DFT results

Formula & System & Functional & Remark & Result \\
\hline
4H-CSi & N–S defect pair (N_C–S_C), lowest-energy structure taken separately for each charge & HSE06 & not checked against measurements & lowest principal value of the force dipole tensor at defect charge q = 0 (positive when it dilates the crystal) 8.7 eV; median of the three elastic dipole tensor eigenvalues for the defect with charge 0 (positive when the crystal tends to expand) 12.5 eV; elastic dipole tensor, max. principal value (q = 0, > 0 for expansion) 21.1 eV \\
Si & Bi–N defect pair (Bi_Si–N_Si), lowest-energy structure taken separately for each charge & DD-r2SCAN & - & lowest principal value of the force dipole tensor at defect charge q = 0 (positive when it dilates the crystal) -12.3 eV; median of the three elastic dipole tensor eigenvalues for the defect with charge 0 (positive when the crystal tends to expand) -12.3 eV; elastic dipole tensor, max. principal value (q = 0, > 0 for expansion) 9.0 eV \\
cubic diamond (C) & Be–Si defect pair (Be_C–Si_C), lowest-energy structure taken separately for each charge & DD-r2SCAN & - & lowest principal value of the force dipole tensor at defect charge q = 0 (positive when it dilates the crystal) -0.2 eV; median of the three elastic dipole tensor eigenvalues for the defect with charge 0 (positive when the crystal tends to expand) 38.2 eV; elastic dipole tensor, max. principal value (q = 0, > 0 for expansion) 38.2 eV \\
alpha-Al₂O₃ & Mg–Y defect pair (Mg_Al–Y_Al), lowest-energy structure taken separately for each charge & HSEsol & the supercell may bias an open shell's anisotropy; not checked against measurements & minimum principal component of the elastic dipole tensor, charge state +1, Fermi level at the valence band maximum (positive for expansion) 26.3 eV; middle eigenvalue of the elastic dipole tensor, charge state +1, E_F at the valence band maximum (positive for lattice expansion) 29.3 eV; maximum eigenvalue of the elastic dipole tensor P_ij for q = +1 and E_F = E_VBM (positive = expansive) 35.4 eV \\